| Formula | System | Functional | Remark | Energy of the final state relative to the neutral site alone and H2O in the gas [eV] |
|---|---|---|---|---|
| regular Si-O bond near the interface of nitrided SiO<sub>2</sub> on the Si(001) surface | 0.9 Å into the amorphous SiO2 from interface 1, total charge 0, reaction: among the atoms of Si-O + H2O, a step that breaks O-H and forms Si-O and O-H | r²SCAN | one path at one site in one model; not checked against measurements | 1.35 |